| formula | system | theory | remark | Ga 2p3/2 binding energy shift relative to Ga bonded to 3 C in gas-phase trimethylgallium [eV] | initial-state component of the Ga 2p3/2 core-level shift (CLS) with respect to Ga bonded to 3 C in the free GaMe3 molecule [eV] | final-state part of the Ga 2p3/2 CLS vs. Ga bonded to 3 C in gas-phase trimethylgallium [eV] |
|---|---|---|---|---|---|---|
| hydroxylated monoclinic ZrO2(-111), with 2.3 terminal OH, 2.3 bridging OH and 2.3 H2O per nm² | Ga atom (in C2H6Ga; bonded to 2 C, and to 2 O of the surface) of the adsorbed product of the step O-H* + GaMe3 → O-GaMe2* + CH4, coverage 0.75 per nm² | r²SCAN ΔSCF on r²SCAN+rVV10 geometries | not checked against measurements; the product may have lower forms | -1.46 | -0.53 | -0.93 |